Computed values

* ε-Fe2O3: r2SCAN+U F_vib(50 K) 67 meV/atom, F_vib(100 K) 66 meV/atom, F_vib(200 K) 59 meV/atom, F_vib(298 K) 44 meV/atom, F_vib(600 K) -38 meV/atom, F_vib(1000 K) -202 meV/atom
* Hg(OH)F (P212121): r²SCAN F_vib(50 K) 109 meV/atom, F_vib(100 K) 105 meV/atom, F_vib(200 K) 90 meV/atom, F_vib(298 K) 67 meV/atom, F_vib(600 K) -34 meV/atom, F_vib(1000 K) -218 meV/atom
* Tb3Cu3Sb4 (I-43d): r²SCAN F_vib(50 K) 22 meV/atom, F_vib(100 K) 17 meV/atom, F_vib(200 K) -7 meV/atom, F_vib(298 K) -43 meV/atom, F_vib(600 K) -197 meV/atom, F_vib(1000 K) -462 meV/atom
* BaGdAgS3 (Cmcm): r2SCAN+rVV10 F_vib(50 K) 28 meV/atom, F_vib(100 K) 23 meV/atom, F_vib(200 K) 2 meV/atom, F_vib(298 K) -31 meV/atom, F_vib(600 K) -175 meV/atom, F_vib(1000 K) -424 meV/atom
* SrCa5Te6 (C2/m): r2SCAN+rVV10 F_vib(50 K) 22 meV/atom, F_vib(100 K) 16 meV/atom, F_vib(200 K) -10 meV/atom, F_vib(298 K) -47 meV/atom, F_vib(600 K) -205 meV/atom, F_vib(1000 K) -474 meV/atom
* In2Te5 (I4/m): r2SCAN+rVV10 F_vib(50 K) 17 meV/atom, F_vib(100 K) 8 meV/atom, F_vib(200 K) -23 meV/atom, F_vib(298 K) -67 meV/atom, F_vib(600 K) -244 meV/atom, F_vib(1000 K) -539 meV/atom
* Cs2KAs (P63/mmc): r2SCAN+rVV10 F_vib(50 K) 10 meV/atom, F_vib(100 K) -1 meV/atom, F_vib(200 K) -40 meV/atom, F_vib(298 K) -91 meV/atom, F_vib(600 K) -293 meV/atom, F_vib(1000 K) -620 meV/atom
* ZrS2 (P21/m): r²SCAN F_vib(50 K) 42 meV/atom, F_vib(100 K) 40 meV/atom, F_vib(200 K) 26 meV/atom, F_vib(298 K) 3 meV/atom, F_vib(600 K) -108 meV/atom, F_vib(1000 K) -315 meV/atom
* AgInSnSe4 (Imma): r2SCAN+rVV10 F_vib(50 K) 23 meV/atom, F_vib(100 K) 17 meV/atom, F_vib(200 K) -9 meV/atom, F_vib(298 K) -46 meV/atom, F_vib(600 K) -202 meV/atom, F_vib(1000 K) -470 meV/atom
* α-NiMoO4: r2SCAN+U F_vib(50 K) 73 meV/atom, F_vib(100 K) 71 meV/atom, F_vib(200 K) 63 meV/atom, F_vib(298 K) 48 meV/atom, F_vib(600 K) -35 meV/atom, F_vib(1000 K) -198 meV/atom
* Ag2HgSiSe2S2 (C2): r²SCAN F_vib(50 K) 29 meV/atom, F_vib(100 K) 22 meV/atom, F_vib(200 K) -5 meV/atom, F_vib(298 K) -42 meV/atom, F_vib(600 K) -199 meV/atom, F_vib(1000 K) -465 meV/atom
* CaMoN3 (C2/m): r²SCAN F_vib(50 K) 73 meV/atom, F_vib(100 K) 72 meV/atom, F_vib(200 K) 64 meV/atom, F_vib(298 K) 48 meV/atom, F_vib(600 K) -33 meV/atom, F_vib(1000 K) -196 meV/atom
* Mg3Ta2Al18 (Fd-3m): r²SCAN F_vib(50 K) 41 meV/atom, F_vib(100 K) 39 meV/atom, F_vib(200 K) 26 meV/atom, F_vib(298 K) 4 meV/atom, F_vib(600 K) -108 meV/atom, F_vib(1000 K) -314 meV/atom
* CoInTiS3 (P21/m): r2SCAN+rVV10 F_vib(50 K) 37 meV/atom, F_vib(100 K) 33 meV/atom, F_vib(200 K) 15 meV/atom, F_vib(298 K) -13 meV/atom, F_vib(600 K) -141 meV/atom, F_vib(1000 K) -369 meV/atom
* PtBe5 (F-43m): r²SCAN F_vib(50 K) 85 meV/atom, F_vib(100 K) 84 meV/atom, F_vib(200 K) 78 meV/atom, F_vib(298 K) 67 meV/atom, F_vib(600 K) 1 meV/atom, F_vib(1000 K) -140 meV/atom
* GdMoO4Cl (C2/m): r²SCAN F_vib(50 K) 60 meV/atom, F_vib(100 K) 57 meV/atom, F_vib(200 K) 43 meV/atom, F_vib(298 K) 21 meV/atom, F_vib(600 K) -85 meV/atom, F_vib(1000 K) -281 meV/atom
* Na5Co2S4Br (I4mm): r²SCAN F_vib(50 K) 32 meV/atom, F_vib(100 K) 28 meV/atom, F_vib(200 K) 9 meV/atom, F_vib(298 K) -20 meV/atom, F_vib(600 K) -153 meV/atom, F_vib(1000 K) -389 meV/atom
* WFe2 Laves phase: r²SCAN F_vib(50 K) 38 meV/atom, F_vib(100 K) 36 meV/atom, F_vib(200 K) 21 meV/atom, F_vib(298 K) -4 meV/atom, F_vib(600 K) -123 meV/atom, F_vib(1000 K) -339 meV/atom
* C12H12Ag2CoN8 (P-421c): r2SCAN+rVV10 F_vib(50 K) 192 meV/atom, F_vib(100 K) 191 meV/atom, F_vib(200 K) 184 meV/atom, F_vib(298 K) 174 meV/atom, F_vib(600 K) 122 meV/atom, F_vib(1000 K) 14 meV/atom
* wadsleyite (Mg2SiO4): r²SCAN F_vib(50 K) 89 meV/atom, F_vib(100 K) 88 meV/atom, F_vib(200 K) 84 meV/atom, F_vib(298 K) 75 meV/atom, F_vib(600 K) 14 meV/atom, F_vib(1000 K) -120 meV/atom
* CaAg2O4 (I41/a): r²SCAN F_vib(50 K) 62 meV/atom, F_vib(100 K) 60 meV/atom, F_vib(200 K) 50 meV/atom, F_vib(298 K) 33 meV/atom, F_vib(600 K) -57 meV/atom, F_vib(1000 K) -233 meV/atom
* Cu4TiSe4 (I-42m): r²SCAN F_vib(50 K) 29 meV/atom, F_vib(100 K) 24 meV/atom, F_vib(200 K) 3 meV/atom, F_vib(298 K) -29 meV/atom, F_vib(600 K) -170 meV/atom, F_vib(1000 K) -417 meV/atom
* Te2SeO7 (Pmn21): r2SCAN+rVV10 F_vib(50 K) 68 meV/atom, F_vib(100 K) 66 meV/atom, F_vib(200 K) 54 meV/atom, F_vib(298 K) 35 meV/atom, F_vib(600 K) -58 meV/atom, F_vib(1000 K) -237 meV/atom
* Li3AuO3 (P42/mnm): r²SCAN F_vib(50 K) 72 meV/atom, F_vib(100 K) 71 meV/atom, F_vib(200 K) 63 meV/atom, F_vib(298 K) 48 meV/atom, F_vib(600 K) -31 meV/atom, F_vib(1000 K) -191 meV/atom
* AgBiW2O8 (I-4): r²SCAN F_vib(50 K) 62 meV/atom, F_vib(100 K) 58 meV/atom, F_vib(200 K) 43 meV/atom, F_vib(298 K) 20 meV/atom, F_vib(600 K) -88 meV/atom, F_vib(1000 K) -285 meV/atom
* Mn2VS6 (C2/m): r2SCAN+rVV10 F_vib(50 K) 45 meV/atom, F_vib(100 K) 43 meV/atom, F_vib(200 K) 31 meV/atom, F_vib(298 K) 9 meV/atom, F_vib(600 K) -97 meV/atom, F_vib(1000 K) -296 meV/atom
* GdBi2AuO6 (P2/m): r²SCAN F_vib(50 K) 52 meV/atom, F_vib(100 K) 49 meV/atom, F_vib(200 K) 35 meV/atom, F_vib(298 K) 12 meV/atom, F_vib(600 K) -95 meV/atom, F_vib(1000 K) -295 meV/atom
* RbLuBeF6 (P21/m): r²SCAN F_vib(50 K) 57 meV/atom, F_vib(100 K) 54 meV/atom, F_vib(200 K) 41 meV/atom, F_vib(298 K) 20 meV/atom, F_vib(600 K) -84 meV/atom, F_vib(1000 K) -278 meV/atom
* RbPbIO6 (P6322): r²SCAN F_vib(50 K) 63 meV/atom, F_vib(100 K) 59 meV/atom, F_vib(200 K) 46 meV/atom, F_vib(298 K) 25 meV/atom, F_vib(600 K) -75 meV/atom, F_vib(1000 K) -264 meV/atom
* ZnNi4O5 (C2/m): r2SCAN+U F_vib(50 K) 58 meV/atom, F_vib(100 K) 57 meV/atom, F_vib(200 K) 49 meV/atom, F_vib(298 K) 33 meV/atom, F_vib(600 K) -54 meV/atom, F_vib(1000 K) -227 meV/atom
* BaSnTeO6 (P312): r²SCAN F_vib(50 K) 67 meV/atom, F_vib(100 K) 65 meV/atom, F_vib(200 K) 55 meV/atom, F_vib(298 K) 37 meV/atom, F_vib(600 K) -54 meV/atom, F_vib(1000 K) -228 meV/atom
* α-ZnP2O6 (C2/c): r²SCAN F_vib(50 K) 97 meV/atom, F_vib(100 K) 95 meV/atom, F_vib(200 K) 88 meV/atom, F_vib(298 K) 75 meV/atom, F_vib(600 K) 5 meV/atom, F_vib(1000 K) -140 meV/atom